First-principles data

| Compound | Space group | Theory | Near-Fermi-level density of states (DOS, window half-width ≈ 0.2 eV) [states/eV per atom] |
|---|---|---|---|
| Sr2Pt3AuPb4 | P-4m2 | MN15-L | 0.499 |